Simulation summary

YbCoGa5 (space group P4/mmm) by r²SCAN -> number of 5d electrons per ytterbium atom in filled states 2.6, Yb 5d-band center vs. E_F (occupied states) -3.62 eV, number of 4f electrons per ytterbium atom in filled states 13.6, Yb 4f-band center vs. E_F (occupied states) -0.54 eV, number of 3d electrons per cobalt atom in filled states 8.0, Co 3d-band center vs. E_F (occupied states) -1.69 eV
Sn4Ga3AgSr2 (space group #115) by r²SCAN -> number of 5s electrons per tin atom in filled states 1.4, Sn 5s-band center vs. E_F (occupied states) -7.45 eV, number of 5p electrons per tin atom in filled states 2.9, Sn 5p-band center vs. E_F (occupied states) -3.05 eV
C18H22N4O8 (space group P-1) by r2SCAN+rVV10 -> number of 2p electrons per nitrogen atom in filled states 3.2, N 2p-band center vs. VBM (occupied states) -6.35 eV
Ga3AgY3 (space group #12) by r²SCAN -> number of 4p electrons per gallium atom in filled states 2.5, Ga 4p-band center vs. E_F (occupied states) -1.98 eV
AuTi4SiN2 (space group #187) by r²SCAN -> number of 2p electrons per nitrogen atom in filled states 4.1, N 2p-band center vs. E_F (occupied states) -5.74 eV
Mg2In2Bi (space group P-1) by r2SCAN+rVV10 -> number of 5s electrons per indium atom in filled states 1.5, In 5s-band center vs. E_F (occupied states) -5.07 eV, number of 5p electrons per indium atom in filled states 2.3, In 5p-band center vs. E_F (occupied states) -3.29 eV, number of 6s electrons per bismuth atom in filled states 1.9, Bi 6s-band center vs. E_F (occupied states) -11.02 eV
CrFe3Rh6 (space group P21/m) by r²SCAN -> number of 3d electrons per chromium atom in filled states 4.9, Cr 3d-band center vs. E_F (occupied states) -2.36 eV, number of 3d electrons per iron atom in filled states 6.4, Fe 3d-band center vs. E_F (occupied states) -3.47 eV, number of 4d electrons per rhodium atom in filled states 8.3, Rh 4d-band center vs. E_F (occupied states) -2.83 eV
Pt3Pd5 (space group #119) by r²SCAN -> number of 4d electrons per palladium atom in filled states 9.2, Pd 4d-band center vs. E_F (occupied states) -2.75 eV, number of 5d electrons per platinum atom in filled states 8.9, Pt 5d-band center vs. E_F (occupied states) -3.10 eV
NbVCrFe (space group F-43m) by r²SCAN -> number of 4d electrons per niobium atom in filled states 4.4, Nb 4d-band center vs. E_F (occupied states) -2.49 eV, number of 3d electrons per vanadium atom in filled states 3.8, V 3d-band center vs. E_F (occupied states) -1.90 eV, number of 3d electrons per chromium atom in filled states 5.2, Cr 3d-band center vs. E_F (occupied states) -1.81 eV
PbAlO4B (space group #62) by r²SCAN -> number of 6s electrons per lead atom in filled states 1.7, Pb 6s-band center vs. VBM (occupied states) -5.53 eV, number of 6p electrons per lead atom in filled states 1.0, Pb 6p-band center vs. VBM (occupied states) -2.87 eV, number of 3p electrons per aluminum atom in filled states 0.7, Al 3p-band center vs. VBM (occupied states) -4.75 eV
Nb5Pt3 (space group Cmmm) by r²SCAN -> number of 4d electrons per niobium atom in filled states 4.2, Nb 4d-band center vs. E_F (occupied states) -2.37 eV, number of 5d electrons per platinum atom in filled states 8.8, Pt 5d-band center vs. E_F (occupied states) -4.12 eV
Nd4O4Se3 (space group #38) by r²SCAN -> number of 5d electrons per neodymium atom in filled states 1.4, Nd 5d-band center vs. VBM (occupied states) -3.28 eV, number of 2p electrons per oxygen atom in filled states 4.8, O 2p-band center vs. VBM (occupied states) -3.05 eV, number of 4p electrons per selenium atom in filled states 4.5, Se 4p-band center vs. VBM (occupied states) -2.17 eV
double perovskite lanthanum nickel manganite (space group #14) by r2SCAN+U -> number of 3d electrons per manganese atom in filled states 4.8, Mn 3d-band center vs. VBM (occupied states) -4.07 eV, number of 2p electrons per oxygen atom in filled states 4.9, O 2p-band center vs. VBM (occupied states) -2.68 eV
C24H20O4PRe (space group I-4) by r2SCAN+rVV10 -> number of 3p electrons per phosphorus atom in filled states 2.2, P 3p-band center vs. VBM (occupied states) -4.89 eV, number of 2p electrons per oxygen atom in filled states 4.7, O 2p-band center vs. VBM (occupied states) -1.73 eV
Ta2Nb4C3S3 (space group C2/c) by r²SCAN -> number of 3p electrons per sulfur atom in filled states 4.6, S 3p-band center vs. E_F (occupied states) -5.87 eV
C26H24Cl2N8NiO10S2 (space group #2) by r2SCAN+rVV10 -> number of 2p electrons per nitrogen atom in filled states 3.4, N 2p-band center vs. VBM (occupied states) -4.47 eV, number of 1s electrons per hydrogen atom in filled states 0.6, H 1s-band center vs. VBM (occupied states) -5.75 eV, number of 3p electrons per sulfur atom in filled states 3.7, S 3p-band center vs. VBM (occupied states) -4.25 eV
La3Ir8In (space group R3m) by r²SCAN -> number of 5s electrons per indium atom in filled states 1.2, In 5s-band center vs. E_F (occupied states) -5.80 eV, number of 5p electrons per indium atom in filled states 1.9, In 5p-band center vs. E_F (occupied states) -3.87 eV
RhPt3Te8 (space group #166) by r2SCAN+rVV10 -> number of 5p electrons per tellurium atom in filled states 4.1, Te 5p-band center vs. E_F (occupied states) -3.25 eV
C10H8CdN2O2S2 (space group #14) by r2SCAN+rVV10 -> number of 2p electrons per carbon atom in filled states 2.7, C 2p-band center vs. VBM (occupied states) -5.38 eV, number of 2p electrons per oxygen atom in filled states 4.6, O 2p-band center vs. VBM (occupied states) -3.59 eV, number of 3p electrons per sulfur atom in filled states 4.4, S 3p-band center vs. VBM (occupied states) -1.91 eV
GaZnRh (space group #12) by r²SCAN -> number of 4p electrons per gallium atom in filled states 2.3, Ga 4p-band center vs. E_F (occupied states) -4.36 eV
Sn4PtY (space group #63) by r²SCAN -> number of 5p electrons per tin atom in filled states 2.6, Sn 5p-band center vs. E_F (occupied states) -3.44 eV
Sn9TiO20 (space group #12) by r²SCAN -> number of 2p electrons per oxygen atom in filled states 5.0, O 2p-band center vs. VBM (occupied states) -2.50 eV
C12H12Cl6Cu2Zr (space group #11) by r2SCAN+rVV10 -> number of 4d electrons per zirconium atom in filled states 2.4, number of 3d electrons per copper atom in filled states 9.7, Cu 3d-band center vs. VBM (occupied states) -0.89 eV, number of 2p electrons per carbon atom in filled states 3.1, number of 1s electrons per hydrogen atom in filled states 0.7, H 1s-band center vs. VBM (occupied states) -5.90 eV
HfGe (space group #194) by r²SCAN -> number of 5d electrons per hafnium atom in filled states 3.1, Hf 5d-band center vs. E_F (occupied states) -2.95 eV, number of 4s electrons per germanium atom in filled states 1.3, Ge 4s-band center vs. E_F (occupied states) -9.62 eV, number of 4p electrons per germanium atom in filled states 3.0, Ge 4p-band center vs. E_F (occupied states) -3.55 eV